## isolated slab with 8 metal-atom layers built from bulk P42/nmc HfO2 in the (112) orientation, ε_∥ = +3% (biaxial), both faces clean, (hkl) in the 3.6 × 3.6 × 5.2 Å setting
r2SCAN+rVV10 results
remark: not checked against measurements
in-plane stress along the cell's 5.19 Å edge (of the equally strained bulk crystal, positive if tensile): 12.35 GPa
in-plane stress perpendicular to the cell's 5.19 Å edge (of the equally strained bulk crystal, positive if tensile): 1.00 GPa
in-plane shear stress magnitude along the cell's 5.19 Å edge (of the equally strained bulk crystal): 0.05 GPa